Computed values

compound, symmetry, theory, calculated energy band gap [eV]
NbV3O10, "P1, No. 1", HSE06, 3.00